Simulation summary

Ti$_2$NH [P2$_1$/m, No. 11] by DFT-PBEsol => electrical resistivity at 300 K 17.8 micro-ohm cm